Calculated properties

We ran rev-vdW-DF2 on the reaction Ir(cod)(Cp)* → Ir(cod)* + (Cp)* on Ir(211) precovered with 7.7 NH per nm² (1.82 nm² cell, cod: 1,5-cyclooctadiene) (remark: this method missed its lab check on clean surfaces' barriers; a lower path may have been missed; DFT didn't follow the whole path) and found that its saddle-point energy with respect to the gaseous reactant is 0.93 eV.